PET-MAD-S 1.6 (machine-learned potential) predicts that N2NaNb (R-3m) ((0001) biaxial strain, ε = +2%) has a strain energy of 13.12 meV/atom and a mean in-plane stress (negative in compression) of 8.681 GPa.
SevenNet-l3i5 (machine-learned potential) gives Ge4S3Se5 (C2) ((001)-plane biaxial strain: +2%, cell clamped out of plane) a strain energy of 3.019 meV/atom and a mean in-plane stress (negative in compression) of 0.832 GPa.
SevenNet-l3i5 (machine-learned potential) predicts that tetragonal scheelite BiVO4 (I41/a) (-1.5% uniaxial strain along [110]) has a strain energy of 1.254 meV/atom and a uniaxial tensile stress (negative in compression) of -2.027 GPa.
PET-OMat-S (machine-learned potential) gives FeMnNi6 (P4/mmm) (under uniaxial strain of +1.6% in the [001] direction) a strain energy of 1.283 meV/atom and a uniaxial tensile stress (negative in compression) of 2.391 GPa.
PET-OMat-S (machine-learned potential) gives tetragonal SrTiO3 (I4/mcm) (+0.75% biaxial strain in the (001) plane) a strain energy of 1.237 meV/atom and a mean in-plane stress (negative in compression) of 2.049 GPa.
vdW-DF-cx gives BN (Fmm2) (+2% uniaxial strain along [010]) a strain energy of 0.593 meV/atom and a uniaxial tensile stress (negative in compression) of 0.942 GPa.
GFN1-xTB (tight binding) gives zinc-blende GeSi (F-43m) ((001)-plane biaxial strain: -2.25%, cell clamped out of plane) a strain energy of 13.60 meV/atom and a mean in-plane stress (negative in compression) of -4.420 GPa.
PBE+D3(BJ) predicts that Hf3S6Se2Zr (Cm) ((100) biaxial strain, ε = -2.4%) has a strain energy of 14.40 meV/atom and a mean in-plane stress (negative in compression) of -4.261 GPa.